Simulation summary

Q: What does rSCAN give for Al₂CSbTl (P4mm)?
A: The DOS within ~0.2 eV of EF is 0.412 states/eV per atom.

Task: estimate the PBEsol result for GeSiO4 (P63mc) (remark: doubtful).
Answer: a 5.434 Å and lattice constant c 8.868 Å